Computed values

We ran transition-state theory on r2SCAN+rVV10 on tetraisopropoxohafnium adsorbed on a full inhibitor layer of (dimethylamino)trimethylsilane (bound by SiMe3(NMe2) → SiC5H14N* + ½ H2; 1.9 per nm²) on clean Ru(0001) (1.57 nm² cell) (remark: not checked against measurements; with estimated vibrations) and found that its Arrhenius activation energy of molecular desorption (250 °C) is 0.74 eV, its log10 of the prefactor of molecular desorption in s⁻¹ (250 °C) is 19.9, its log10 of the rate constant of molecular desorption in s⁻¹ (150 °C) is 11.0 and its log10 of the rate constant of molecular desorption in s⁻¹ (250 °C) is 12.7.